Simulation summary

compound; space group; case; functional; remark; highest stable charge [e]; lowest stable charge [e]
3C-SiC; F-43m; P on C's site; r2SCAN with HSE06 band edges; "a further charge may be stable; this method missed its lab check"; 1; 0.00
zinc-blende CdS; F-43m; P on S's site; r2SCAN with HSE06 band edges; this method missed its lab check; 2; -1